As2CoRhSr (space group #119), (100) slab, 7.8 Å thick; DFT-HSE06; density of states within about 0.2 eV of the Fermi level 0.342 states/eV per atom
GaO2Pd (space group #166), (11-20) slab, 13.2 Å thick; DFT-r2SCAN; density of states within about 0.2 eV of the Fermi level 0.135 states/eV per atom
AsBaF (space group #63), (001) slab, 10.8 Å thick; vdW-DF; density of states within about 0.2 eV of the Fermi level 0.170 states/eV per atom
Ti5ZnSb2 (space group I4/mcm), (101) surface, 6.9 Å film; r²SCAN+SOC; density of states within about 0.2 eV of the Fermi level 1.079 states/eV per atom
Co2Ni4Pd3 (space group #12), (001) slab, 16.5 Å thick; DFT-r2SCAN; density of states within about 0.2 eV of the Fermi level 0.964 states/eV per atom; spin polarisation near the Fermi level -73.82 %; largest spin moment on one atom 2.239 μB
GaIr2Zn (space group #123), (110) slab, 8.5 Å thick; DFT-r2SCAN; density of states within about 0.2 eV of the Fermi level 0.491 states/eV per atom
Al3Cu3Ni2 (space group #189), (10-10) slab, 16.8 Å thick; DFT-HSE06; density of states within about 0.2 eV of the Fermi level 0.279 states/eV per atom
CZr3, (11-20) slab, ~8 Å thick, outermost Zr replaced by Ti; DFT-HSE06; density of states within about 0.2 eV of the Fermi level 0.723 states/eV per atom